DFT results

compound & space group & method & result \\
\hline
Y3Np2O10 & #12 & DFT-r2SCAN & saturation magnetization 0.19 T; P(EF) 100 % \\
CsEuSiS4 & #19 & r2SCAN+rVV10 & saturation magnetization 0.36 T \\
CsTlPuCl6 & Cc & r2SCAN+U & saturation magnetization 0.16 T \\
C30H16CuN6O2 & #2 & r2SCAN+rVV10 & saturation magnetization 0.021 T \\
K2Np3VO12 & C2/m & DFT-r2SCAN & saturation magnetization 0.076 T \\
Y5InGe2 & #140 & DFT-r2SCAN & saturation magnetization 0.029 T; P(EF) -20 % \\
K3GdBr6 & #5 & r2SCAN+rVV10 & saturation magnetization 0.21 T \\
Co3Ni3Si2 & #160 & DFT-r2SCAN & saturation magnetization 0.75 T; P(EF) -59 % \\
Cu5IrCl12 & C2/m & r2SCAN+U+rVV10 & saturation magnetization 0.13 T; P(EF) -100 % \\
MnTi4S8 & #164 & r2SCAN+rVV10 & saturation magnetization 0.15 T; P(EF) -62 % \\
RbCo2RhCl8 & #148 & r2SCAN+U+rVV10 & saturation magnetization 0.25 T \\
RuRh4Pd & #123 & DFT-r2SCAN & saturation magnetization 0.11 T; P(EF) 0.0 % \\
Cs3Na3MnCl8 & R-3m & r2SCAN+U+rVV10 & saturation magnetization 0.13 T \\
Ac2ZnFeO6 & C2/m & r2SCAN+U & saturation magnetization 0.37 T; P(EF) 100 % \\
A-type europia & #164 & DFT-r2SCAN & saturation magnetization 1.95 T \\
La2CuNiO6 & #148 & r2SCAN+U & saturation magnetization 0.10 T; P(EF) -100 % \\